First-principles data

## a-In–Ga–Zn–O with cation ratio In:Ga:Zn = 3:1:2, O atom (bonded to 1 In and 2 Ga; to 1 In and 3 Ga without the defect; 2.33 Å from the defect) at an O vacancy holding one H (charge -1; as H on metal; the missing O was bonded to 2 In and 1 Ga; nearest metals In at 2.0 Å, In at 2.3 Å, Ga at 2.4 Å, Ga at 3.0 Å and Zn at 3.5 Å)
HSE06 on r²SCAN geometries results
remark: such values missed their lab check; a learned potential made the glass; metals trap two of the electrons, and in HSE06 such forms are almost never as stable as charge +1
quadrupole coupling C_Q of ¹⁷O: 2.77 MHz

## 4H-SiC, Mn interstitial migration, path: the lowest for long-range travel within one plane, charge +2
HSE06 results
remark: not checked against measurements
migration barrier: 2.25 eV
migration volume (positive if pressure raises the barrier): 1.9 Å³

## the gas-phase dissociative electron attachment e⁻ + SeH(NEtMe) → Se(NEtMe) + H⁻
PBE0-D3(BJ)//ωB97X-D3(BJ) results
remark: not checked against measurements
thermochemical threshold energy at 0 K: 2.03 eV

## monoclinic ZrO2 (P21/c), V_O-H_i associate, charge -2, spin 1/2, on the O site with 4 Zr at a mean 2.21 Å, about C1 symmetry, nucleus: Zr with 6 O at 2.08 to 2.27 Å, 3.44 Å from the atom with the most spin
r²SCAN on HSE06 geometries results
remark: not checked against measurements
quadrupole coupling eQVzz/h of ⁹¹Zr: -38.9 MHz

## a-In–Ga–Zn–O with cation ratio In:Ga:Zn = 10:1:1, In atom (bonded to 5 O and 1 H; to 6 O without the defect; 2.12 Å from the defect) at an O vacancy holding one H (charge -1; as H on metal; the missing O was bonded to 4 In; nearest metals In at 1.7 Å, In at 1.9 Å, In at 2.2 Å, In at 3.1 Å and In at 3.7 Å)
r²SCAN results
remark: such values missed their lab check, which had only other elements; a learned potential made the glass; it may ionize in a larger cell; metals trap two of the electrons, and in HSE06 such forms are almost never as stable as charge +1
quadrupole coupling C_Q of ¹¹⁵In: -153 MHz
field-gradient asymmetry η: 0.60

## chlorinated monoclinic HfO2(-111), with 9.2 Cl per nm², reaction Hf* + 4 Cl* + 3 H2(g) → Hf vacancy + HfH3Cl(g) + 3 HCl(g) at a top Hf atom (originally bonded to 4 O and 3 Cl), 1.31 nm² cell
r²SCAN+rVV10 results
remark: this method missed its lab check on which materials etch; includes the strain of a crowded layer; may include a rearrangement of the surface
overall reaction energy per atom removed: 8.04 eV

## amorphous Si3N4 with 4.3 NH2 and 4.3 NH per nm², carrying the product of N-H* + Ru(EtCp)2 → N-Ru(EtCp)* + EtCpH, reaction Ru(EtCp)* + H2 → RuH* + EtCpH, 1.16 nm² cell, gas at 10 Pa
transition-state theory on rev-vdW-DF2//r²SCAN+rVV10 results
remark: not checked against measurements; a structure isn't fully relaxed; its edge-sharing tetrahedra may be unusually reactive; one patch of a glass that a learned potential made; the precursor's own reaction is doubtful; the product can fall back, so it assumes a further step that takes 1 s; the slab has a lower form; with estimated vibrations
log10 of the net rate per site in s⁻¹, ignoring competing reactions (150 °C): -19.3
log10 of the net rate per site in s⁻¹, ignoring competing reactions (250 °C): -17.8
log10 of the net rate per site in s⁻¹, ignoring competing reactions (350 °C): -16.8
log10 of the net rate per site in s⁻¹, ignoring competing reactions (450 °C): -14.7

## amorphous Al2O3 with 7.2 OH per nm², reaction C6H13S* + H* → HexSH at a full inhibitor layer of hexanethiol (bound by HexSH + OH* → C6H13S* + H2O; 4.5 per nm²), 1.11 nm² cell
r²SCAN+rVV10 results
remark: this method missed its lab check on layers' densities and losses; one patch of a glass that a learned potential made; the slab has a lower form
activation barrier: 1.05 eV
reaction energy (to the adsorbed products): 0.30 eV
reaction energy (to the separated products): 1.74 eV
desorption energy of the gaseous product: 1.44 eV

## InGaZnO4 in a low-density amorphous state at 5.24 g/cm³, Zn atom (bonded to 4 O; 3.44 Å from the defect) at interstitial H (charge -1; as H on metal; nearest metals Zn at 1.6 Å, Zn at 1.7 Å, In at 3.3 Å, Zn at 3.4 Å and Zn at 3.4 Å)
LAK on r²SCAN geometries results
remark: such values missed their lab check; a learned potential made the glass; usually not the lowest form at this charge
quadrupole coupling C_Q of ⁶⁷Zn: -18.4 MHz

## polar orthorhombic (Pca21) HfO2 with Sc on 6.25% of the cation sites and compensating vacancies on 1.56% of the O sites, stress-free, one quasi-random Hf30Sc2O63 cell
r²SCAN results
mean static permittivity (at fixed strain): 21.4
static permittivity along the long axis a (at fixed strain): 19.0
static permittivity along b (at fixed strain): 22.9
static permittivity along the polar axis c (at fixed strain): 22.4

## a-In–Ga–Zn–O with cation ratio In:Ga:Zn = 1:4:1, In atom (neighbours O at 2.05, 2.10, 2.13, 2.18 and 2.18 Å; nearest metal Zn at 3.05 Å; 4.47 Å from the defect) at an O vacancy (charge +1; the missing O was bonded to 1 In and 2 Ga; nearest metals In at 1.4 Å, Ga at 1.8 Å, Ga at 3.2 Å, Ga at 3.3 Å and Ga at 3.4 Å)
LAK on r²SCAN geometries results
remark: not checked against measurements; a learned potential made the glass; the isotropic part lacks core polarization; this form is never the stable one in HSE06
isotropic ¹¹⁵In hyperfine coupling: 31.2 MHz
principal ¹¹⁵In hyperfine value (smallest in size): 28.5 MHz
principal ¹¹⁵In hyperfine value (middle in size): 28.9 MHz
principal ¹¹⁵In hyperfine value (largest in size): 36.1 MHz

## an antiparallel bilayer of MoSe2 on WSe2 in AbA CbC stacking, sites lettered from the bottom, anions in capitals, strained to a common lattice, doped by two symmetric gates, carriers at 300 K, atoms held fixed, steps are vacuum above minus below, each extrapolated to the plane midway between the outermost atoms
LDA results
remark: the same calculation in r2SCAN+rVV10 missed its lab check
electrostatic potential step with 3×10¹³ electrons per cm²: -121.5 mV

## gas-phase dissociative ionization e⁻ + GaH(NMe3) → GaH + NMe3⁺ + 2 e⁻
PBE0-D3(BJ)//ωB97X-D3(BJ) results
remark: not checked against measurements
thermochemical threshold energy at 0 K: 8.17 eV

## dissociation of adsorbed MoNCl3 into adsorbed MoCl3 and N on Mo/N-terminated β-Mo2N(001)
harmonic transition-state theory on rev-vdW-DF2 results
remark: this method missed its lab check on barriers; a lower path, on which other bonds change too, may exist; a much lower path may exist
log10 of the forward rate constant in s⁻¹ (200 °C): -4.6
log10 of the forward rate constant in s⁻¹ (300 °C): -1.5
log10 of the forward rate constant in s⁻¹ (400 °C): 0.8
log10 of the backward rate constant in s⁻¹ (300 °C, per site at unit coverages): 1.3

## monolayer SnS2 on a polar monolayer of CuInP2Se6, √3×√3 on 1×1 cells, rotated by 30°, the polar layer strained to fit, as the polar layer's dipole switches from away from SnS2 to toward it
rev-vdW-DF2 results
remark: not checked against measurements
change in energy: -0.55 meV/Å²
change in the electrostatic potential step (vacuum above minus below): 0.566 V
change in the valence band offset (SnS2's edge minus the polar layer's): -0.250 eV
change in the mean electrostatic potential at SnS2's atoms relative to the polar layer's: 0.250 V

## CHCC adsorbed on Si-terminated CoSi2(111) precovered with 8.1 O per nm², 1.12 nm² cell
RPBE//rev-vdW-DF2 results
remark: the same calculation in rev-vdW-DF2 missed its lab check on clean surfaces; the surface itself rearranges; the layer rearranges into a lower form than its reference; an adsorbed state may be short-lived; the layer has a lower arrangement that the search missed; the search may have missed a lower arrangement of the layer; may include a further rebuilding of the surface
formation energy (against CH4(g) and H2(g)): 4.91 eV
change in adsorption energy from the clean surface (positive if weaker): -1.08 eV